Calculated properties

non-crystalline La₂O₃, reaction La-O + HF → La-F + H-O of one molecule with one La-O bond, for a single typical 2.39 Å bond, target La 6-fold coordinated by O, leaving O 4-fold by La at 91°, 99° and 159° to the bond by r2SCAN on r2SCAN+rVV10 geometries (remark: the same calculation in r2SCAN+rVV10 missed its lab check on reaction energies; a learned potential made the glass; other bonds change too; the search is unsure in glasses with a metal; the molecule falls apart with no barrier; the attacked bond doesn't fully break) → product-state energy with the free molecule plus empty glass as the zero of energy (negative = more stable) -1.36 eV
amorphous SiOCN with 11 at.% H (Si₄₀O₄₀N₁₈C₁₀H₁₄ model), reaction Si-N + HCl → Si-Cl + H-N of one molecule with one Si-N bond, for a single 1.72 Å bond selected for its low transition-state energy, attacked Si coordinated by 1 O and 3 N, leaving N by 1 H and 2 Si at 116° and 116° to that bond by r2SCAN on r2SCAN+rVV10 geometries (remark: the same calculation in r2SCAN+rVV10 missed its lab check on reaction energies; the glass is a bond-switching model; the attacked bond doesn't fully break) → product-state energy with the free molecule plus empty glass as the zero of energy (negative = more stable) -0.28 eV
BPSG with an atomic ratio B:P:Si = 3:2:14 (modeled as Si₂₈B₆P₄O₇₅), reaction P-O + NH3 → P-NH2 + H-O of one molecule with one P-O bond, one representative site: d(P–O) = 1.58 Å, ∠P–O–B = 140°, attacked P neighbors 4 O, leaving O neighbors 1 B + 1 P by r2SCAN+rVV10 (remark: this method missed its lab check on reaction energies; the glass is a bond-switching model; other bonds change too) → product-state energy with the free molecule plus empty glass as the zero of energy (negative = more stable) -0.17 eV
P atom transfer from adsorbed PCH₃ to the Al-terminated θ-CuAl₂(001) surface, leaving CH₃* by rev-vdW-DF2 (remark: not checked against measurements) → reaction energy for separately adsorbed reactants and products -0.45 eV
NH₂N* dissociation to NH₂* + N* at the (211) surface of rhodium by rev-vdW-DF2 (remark: not checked against measurements) → reaction energy for separately adsorbed reactants and products -1.66 eV
Si₀.₅Ge₀.₅(100)-(2×1):H (1 H per dimer atom), reaction Si-H* + SiH3Me → Si-SiH2Me* + H2 (SiH3Me = methylsilane), simulation cell cross-section 1.22 nm² by HSE06-D3(BJ)//r2SCAN+rVV10 (remark: not checked against measurements; one random arrangement of the alloy; other bonds change too) → energy change of reaction from isolated reactants to adsorbed products -0.39 eV, reaction energy from the separated reactants to the separated products -0.33 eV, product desorption energy 0.07 eV
the reaction CH3CH2CH* → CH3CH2C* + H* on Ru(10-15) by rev-vdW-DF2 (remark: not checked against measurements) → reaction energy for separately adsorbed reactants and products -0.63 eV
OH-terminated amorphous Al₂O₃ (7.2 OH nm⁻²), reaction O-[C4H12NSi]* + WCl5 → O-WCl4* + [C4H12NSi]Cl at a full inhibitor layer of bis(dimethylamino)dimethylsilane (bound by SiMe2(NMe2)2 + H* → SiC4H12N* + C2H7N; 1.8 per nm²), less one molecule per cell,, simulation cell cross-section 1.11 nm² by HSE06-D3(BJ)//r2SCAN+rVV10 (remark: not checked against measurements; one patch of a glass that a learned potential made; other bonds change too; the slab has a lower form) → energy change of reaction from isolated reactants to adsorbed products -1.47 eV, reaction energy from the separated reactants to the separated products -0.99 eV
W(110) with 0.9×10¹⁴ F/cm² on its terrace, etch step *WO2 + *F → WO2F(g) (the W is an adatom, and takes F from the terrace), 1.13 nm^2 surface supercell by rev-vdW-DF2//r2SCAN+rVV10 (remark: not checked against measurements; the open-shell product is less sure) → ΔE_rxn including desorption of the products 5.03 eV, desorption energy (E_des) of the gas-phase product 5.18 eV
Si(111), with one H on each top Si atom, etch step (*Si)GeF3 + F(g) → *Si• + GeF4(g) (F• breaking the last Ge-Si back bond, from the Ge side), 1.15 nm² cell by HSE06-D3(BJ)//r2SCAN+rVV10 with a ωB97M-V cluster correction (remark: not checked against measurements) → reaction energy from the separated reactants to the separated products -2.02 eV
hydroxylated monoclinic ZrO2(-111), with 4.5 bridging OH per nm², reaction [C4H9O]* + Ru(tmm)(CO)3 → [C4H9O]Ru(tmm)(CO)2* + CO (Ru(tmm)(CO)3 = tricarbonyl(trimethylenemethane)ruthenium) at a full inhibitor layer of butanal (bound by butanal + H* → C4H9O*; 3.0 per nm²), 1.33 nm² cell by HSE06-D3(BJ)//r2SCAN+rVV10 (remark: not checked against measurements) → energy change of reaction from isolated reactants to adsorbed products 1.58 eV
SiH₂* → SiH* + H* on the Si-terminated TaSi₂(101̄2) surface by optB88-vdW//rev-vdW-DF2 (remark: not checked against measurements) → reaction energy for separately adsorbed reactants and products -0.22 eV